Simulation summary

With CCSD(T)//PBE0-D3(BJ), we obtain for the gas-phase reaction Fe(CO)4(OH2) → Fe(CO)3(OH2) + CO (remark: a ground state's spin is unsure; a large T1 diagnostic; the program warned about an electronic state) a bond dissociation enthalpy at 298 K of 121.7 kJ mol⁻¹.
Calculations on the gas-phase reaction Ti(MeCp)(OiPr)3 → Ti(MeCp)(OiPr)2 + OiPr with PBE0-D3(BJ) (remark: not checked against measurements) yield a bond dissociation enthalpy at 298 K of 346.4 kJ mol⁻¹ and a reaction entropy at 298 K and 1 bar of 194 J/(mol K).
Calculations on the gas-phase reaction AsMe2Et → AsMe2 + Et with CCSD(T)//PBE0-D3(BJ) yield a bond dissociation enthalpy at 298 K of 263.0 kJ mol⁻¹.
With ωB97M-V//PBE0-D3(BJ), we obtain for the gas-phase reaction ZnCl(OSiH3) → ZnCl + OSiH3 (remark: not checked against measurements) a bond dissociation enthalpy at 298 K of 422.3 kJ mol⁻¹, a free energy change ΔG for the reaction at 298 K, 1 bar of 378 kJ mol⁻¹, a free energy change ΔG for the reaction at 500 K, 1 bar of 346 kJ mol⁻¹ and a free energy change ΔG for the reaction at 700 K, 1 bar of 314 kJ mol⁻¹.